The removal of one surface atom as H2O(g) on initially clean amorphous InGaZnO4 after adsorption of 7.7 HF/nm² (cell area 1.16 nm²) was studied in r²SCAN+rVV10 (remark: not checked against measurements; a rebuilt layer, which a real surface needn't reach; an upper bound; one patch of a glass that a learned potential made), where its lowest-energy removal cost among the sites examined, any ligands taken off the surface equals 1.19 eV.

Within r²SCAN+rVV10, the removal of one surface atom as SiF4(g) on Si(100)-(2×1), with one OH and one H on each dimer, and every OH on the same side of the row, after replacing 3.4 OH per nm² by F (1.18 nm² cell) (remark: not checked against measurements; an upper bound) is found to have a lowest-energy removal cost among the sites examined, any ligands taken off the surface of 5.02 eV.

The removal of one surface atom as SiCl3(g) on Si0.5Ge0.5(100)-(2×1), with one H on each dimer atom, after adsorbing 4.9 HCl per nm² (1.23 nm² cell) was studied in RPBE//r²SCAN+rVV10 (remark: not checked against measurements; a rebuilt layer, which a real surface needn't reach; an upper bound; one random arrangement of the alloy), where its lowest-energy removal cost among the sites examined, any ligands taken off the surface equals 1.94 eV.

The removal of one surface atom as AlBr3(g) on AlN(10-10), bare before modification, with each of 2.2 N per nm² replaced by 3 Br (cell area 0.93 nm²) was studied in RPBE//r²SCAN+rVV10 (remark: not checked against measurements; an upper bound), where its lowest-energy removal cost among the sites examined, any ligands taken off the surface equals 2.58 eV.

The removal of one surface atom as H2O(g) on (111)-oriented bixbyite-phase In2O3 with HF adsorbed on its previously bare surface at an areal density of 1.7 nm⁻² (cell area 1.78 nm²) was studied in r²SCAN+rVV10 (remark: not checked against measurements; an upper bound), where its lowest-energy removal cost among the sites examined, any ligands taken off the surface equals 2.73 eV.

The removal of one surface atom as TiCl4(g) on rearranged form of bare C54-TiSi2(001), after adsorbing 7.7 Cl per nm² (cell area 1.57 nm²) was studied in rev-vdW-DF2//r²SCAN+rVV10 (remark: not checked against measurements; a rebuilt layer, which a real surface needn't reach; an upper bound), where its lowest-energy removal cost among the sites examined, any ligands taken off the surface equals 1.02 eV.

The removal of one surface atom as MgF2(g) on fluorinated MgO(111) surface (13.1 bridging F/nm²) after substitution of 3.3 O/nm² with 2 F per O (cell area 0.92 nm²) was studied in rev-vdW-DF2//r²SCAN+rVV10 (remark: not checked against measurements; a rebuilt layer, which a real surface needn't reach; an upper bound), where its lowest-energy removal cost among the sites examined, any ligands taken off the surface equals 3.98 eV.

Within RPBE//r²SCAN+rVV10, the removal of one surface atom as ZrBr4(g) on initially clean monoclinic ZrO2(-111) with 10.5 HBr per nm² adsorbed (cell area 1.33 nm²) (remark: not checked against measurements; a rebuilt layer, which a real surface needn't reach; an upper bound) is found to have a lowest-energy removal cost among the sites examined, any ligands taken off the surface of -0.14 eV.

Within r²SCAN+rVV10, the removal of one surface atom as H2O(g) on rearranged bare monoclinic HfO2(001) after adsorption of 8.5 HBr/nm² (cell area 1.05 nm²) (remark: not checked against measurements; a rebuilt layer, which a real surface needn't reach; an upper bound) is found to have a lowest-energy removal cost among the sites examined, any ligands taken off the surface of 1.87 eV.

The removal of one surface atom as H2O(g) on initially clean rutile TiO2(110) with 1.7 adsorbed HCl molecules per nm² (cell area 1.15 nm²) was studied in HSE06//r²SCAN+rVV10 (remark: not checked against measurements; an upper bound; sensitive to the slab's thickness), where its lowest-energy removal cost among the sites examined, any ligands taken off the surface equals 2.69 eV.

The removal of one surface atom as AlCl(g) on Cl-covered Al(110) at a coverage of 2.2 Cl atoms/nm², starting from the clean surface (cell area 0.90 nm²) was studied in RPBE//r²SCAN+rVV10 (remark: not checked against measurements; an upper bound), where its lowest-energy removal cost among the sites examined, any ligands taken off the surface equals 1.71 eV.

The removal of one surface atom as H2O(g) on restructured clean β-Ga2O3(010) after a surface hydrogen uptake of 14.6 atoms nm⁻² (cell area 1.37 nm²) was studied in r²SCAN+rVV10 (remark: not checked against measurements; a rebuilt layer, which a real surface needn't reach; an upper bound), where its lowest-energy removal cost among the sites examined, any ligands taken off the surface equals 0.64 eV.

The removal of one surface atom as MoCl4(g) on initially bare Mo(100), after adsorbing 15.2 Cl per nm² (0.79 nm² cell) was studied in RPBE//r²SCAN+rVV10 (remark: not checked against measurements; a rebuilt layer, which a real surface needn't reach; an upper bound; r2SCAN+rVV10's magnetism here may be an artefact), where its lowest-energy removal cost among the sites examined, any ligands taken off the surface equals -0.82 eV.

The removal of one surface atom as GaF3(g) on initially bare GaN(10-10), after adsorbing 6.1 HF per nm² (0.99 nm² cell) was studied in RPBE//r²SCAN+rVV10 (remark: not checked against measurements; an upper bound), where its lowest-energy removal cost among the sites examined, any ligands taken off the surface equals 5.39 eV.

Within HSE06//r²SCAN+rVV10, the removal of one surface atom as H2O(g) on rearranged F-containing amorphous Al2O3 after adsorption of 1.8 HF/nm² (cell area 1.11 nm²) (remark: not checked against measurements; a rebuilt layer, which a real surface needn't reach; an upper bound; one patch of a glass that a learned potential made) is found to have a lowest-energy removal cost among the sites examined, any ligands taken off the surface of 1.38 eV.

The removal of one surface atom as GaF(g) on GaAs(110) (initially clean) + 8.9 HF(ads) per nm² (cell area 1.35 nm²) was studied in rev-vdW-DF2//r²SCAN+rVV10 (remark: not checked against measurements; an upper bound), where its lowest-energy removal cost among the sites examined, any ligands taken off the surface equals 2.38 eV.

Within r²SCAN+rVV10, the removal of one surface atom as AlBr3(g) on Br-covered RuAl(110) at a coverage of 16.0 Br atoms/nm², starting from the clean surface (cell area 1.00 nm²) (remark: not checked against measurements; a rebuilt layer, which a real surface needn't reach; an upper bound; r2SCAN+rVV10's magnetism here may be an artefact) is found to have a lowest-energy removal cost among the sites examined, any ligands taken off the surface of 0.84 eV.

Within r²SCAN+rVV10, the removal of one surface atom as H2O(g) on hydroxylated (0001) face of hexagonal-phase La2O3 in a rearranged configuration with OH, after adsorbing 6.7 molecules of HF per square nanometer (cell area 1.20 nm²) (remark: not checked against measurements; a rebuilt layer, which a real surface needn't reach; an upper bound) is found to have a lowest-energy removal cost among the sites examined, any ligands taken off the surface of 1.25 eV.

The removal of one surface atom as ZnF2(g) on initially bare (10-10) surface of wurtzite ZnO, with 3.0 nm⁻² O each replaced by 2 F (cell area 1.34 nm²) was studied in r²SCAN+rVV10 (remark: not checked against measurements; an upper bound), where its lowest-energy removal cost among the sites examined, any ligands taken off the surface equals 4.30 eV.

The removal of one surface atom as SiF(g) on (0001) face of 4H-SiC, each outermost silicon atom capped by one OH, after exchanging 6.1 OH per square nanometer for fluorine (cell area 0.98 nm²) was studied in rev-vdW-DF2//r²SCAN+rVV10 (remark: not checked against measurements; an upper bound; on the hexagonally stacked one of this polytype's two terraces; the starting surface has a lower form), where its lowest-energy removal cost among the sites examined, any ligands taken off the surface equals 9.31 eV.

Within RPBE//r²SCAN+rVV10, the removal of one surface atom as RuO4(g) on O-covered Ru(10-10) at a coverage of 17.4 O atoms/nm², starting from the clean surface (cell area 0.92 nm²) (remark: not checked against measurements; a rebuilt layer, which a real surface needn't reach; an upper bound; r2SCAN+rVV10's magnetism here may be an artefact) is found to have a lowest-energy removal cost among the sites examined, any ligands taken off the surface of 2.99 eV.

The removal of one surface atom as WO3(g) on O-covered W(110) at a coverage of 10.6 O atoms/nm², starting from the clean surface (cell area 0.85 nm²) was studied in RPBE//r²SCAN+rVV10 (remark: not checked against measurements; an upper bound), where its lowest-energy removal cost among the sites examined, any ligands taken off the surface equals 8.36 eV.

Within RPBE//r²SCAN+rVV10, the removal of one surface atom as GeCl2(g) on Cl-covered Ge(100) at 12.5 Cl atoms/nm², starting from the clean p(2×2) buckled-dimer surface (cell area 1.28 nm²) (remark: not checked against measurements; a rebuilt layer, which a real surface needn't reach; an upper bound) is found to have a lowest-energy removal cost among the sites examined, any ligands taken off the surface of 0.54 eV.

Within r²SCAN+rVV10, the removal of one surface atom as TiF4(g) on TiN(100), bare before modification, with each of 5.6 N per nm² replaced by 3 F (cell area 0.71 nm²) (remark: not checked against measurements; a rebuilt layer, which a real surface needn't reach; an upper bound) is found to have a lowest-energy removal cost among the sites examined, any ligands taken off the surface of 2.83 eV.